Formula  Symmetry  Case  Method  Energy relative to the unstrained cell [meV/atom]  Uniaxial stress, positive in tension [GPa]
Ga1 In1 N1 Sb1  Pmc2$_{1}$, No. 26  +2% strain along [001], no Poisson relaxation  PET-OMAD-S (machine-learned potential)  3.859  2.908
GaAl2P3  Cm  +4.5% uniaxial strain along [001]  GGA-PBE  19.68  6.668
scandium indium nitride (ScInN$_{2}$)  Cm, No. 8  -0.75% uniaxial deformation along [010]  BLYP  0.574  -2.079
B4 magnesia  -  -2.4% uniaxial deformation along [1-100]  SCAN  2.744  -3.029